Simulation summary

HISS predicts that CoFeSi (space group Pnma) (+1.2% biaxial strain in the (010) plane) has a magnetization M of 1.2 Bohr magnetons per atom.
DFT-PBEsol gives CoMoTa (space group I4mm) a magnetization M of 0.5 Bohr magnetons per atom.
rSCAN predicts that Mn3B4 (space group Immm) has a magnetization M of 1.0 Bohr magnetons per atom.
HISS predicts that Al₄Co₃Pt (space group Im-3m) has a magnetization M of 0.5 Bohr magnetons per atom.
DFT (r2SCAN) predicts that CoRb₂F₆ (space group Fm-3m) (-1.2% uniaxial strain along [001]) has a magnetization M of 0.6 Bohr magnetons per atom.
revPBE0 predicts that InGdS₂ (space group R-3m) has a magnetization M of 1.8 Bohr magnetons per atom.
DFT (r2SCAN) gives GaRuCl₆ (space group R-3) a magnetization M of 0.1 Bohr magnetons per atom.
DFT-PBEsol predicts that Sc3Fe2Cu6Ni (space group R-3m) has a magnetization M of 0.3 Bohr magnetons per atom.